a-SiO$_{2}$ surface, OH coverage 4.1 nm⁻², reaction O-H* + O-MoOCl3* → (O)2MoOCl2* + HCl (later ligand exchange; following O-H* + MoOCl4 → O-MoOCl3* + HCl; the grafted Mo is bonded to one O and one OH of the surface), A = 1.45 nm² per surface cell / rev-vdW-DF2//r²SCAN+rVV10 (remark: r2SCAN+rVV10 missed its lab check on barriers; one patch of a glass that a learned potential made) / forward activation energy 1.03 eV / reverse barrier from the adsorbed products 0.69 eV
bare Si(100), with buckled dimers (p(2×2)), reaction PH2(tBu) → PH2* + tBu* (PH2(tBu) = (tert-butyl)phosphine), 1.18 nm² cell / r²SCAN+rVV10 (remark: this method missed its lab check on barriers; a higher saddle may lie on the way; a lower path may exist) / activation energy from the adsorbed state 1.57 eV / E$_{TS}$ relative to the separated reactants -0.23 eV